DFT results

1. Sc2Se3 (Pnma), (121) surface: r2SCAN+rVV10 γ_surf 0.69 J m-2
2. spinel MgRh2O4 (Fd-3m), (100) surface, another cut: r²SCAN (remark: may be polar) γ_surf 1.92 J m-2
3. cubic Rb2HgAsI6 (221) surface (#225): r2SCAN+rVV10 γ_surf 0.18 J m-2
4. tetragonal MgPt8 (301) surface (#139): r²SCAN γ_surf 1.66 J m-2
5. hexagonal Y3AlN2 (0001) surface (#194): r²SCAN γ_surf 1.58 J m-2
6. MoMn2B4 (Immm), (013) surface: r²SCAN γ_surf 2.35 J m-2
7. Rb2NdP5O15 (Cc), (11-1) surface: r²SCAN γ_surf 0.60 J m-2
8. melilite-type Ca2ZnGe2O7 (101) surface: r²SCAN γ_surf 0.85 J m-2
9. monoclinic Ag2HgSiTe2Se2 (10-1) surface (#5): r²SCAN γ_surf 0.22 J m-2
10. orthorhombic Zr3GaO (131) surface (#63): r²SCAN γ_surf 1.78 J m-2
11. monoclinic In2HfS3 (10-2) surface (#11): r²SCAN γ_surf 0.11 J m-2
12. tetragonal LiCuO (110) surface (#139): r2SCAN+U γ_surf 0.46 J m-2
13. trigonal Sc4Cr2O9 (0001) surface (#165): r²SCAN γ_surf 1.51 J m-2
14. cubic Dy3Cu3Sb4 (111) surface (#220): r²SCAN (remark: may be polar) γ_surf 1.17 J m-2
15. tetragonal Th2Rh2Hg (211) surface (#127): r2SCAN+rVV10 γ_surf 1.45 J m-2
16. cubic Fe2MoAl (331) surface (#225): r²SCAN γ_surf 2.51 J m-2
17. hexagonal Ra3Sr3Sb2N2 (10-10) surface (#194): r2SCAN+rVV10 γ_surf 0.68 J m-2
18. hexagonal LuAuS2 (10-10) surface (#194): r²SCAN γ_surf 0.51 J m-2
19. LuCuO3 (Pnma), (201) surface: r2SCAN+U+rVV10 γ_surf 1.58 J m-2
20. rhombohedral Al2Hf5N3 (01-12) surface (#166): r²SCAN γ_surf 1.77 J m-2
21. orthorhombic La4O4Se3 (013) surface (#38): r²SCAN γ_surf 0.73 J m-2
22. orthorhombic MnCoB (103) surface (#69): r²SCAN γ_surf 2.44 J m-2
23. trigonal Bi4Al2S9 (01-11) surface (#165): r2SCAN+rVV10 γ_surf 0.36 J m-2
24. ZnIn2Se4 (I-4), (101) surface: r2SCAN+rVV10 γ_surf 0.68 J m-2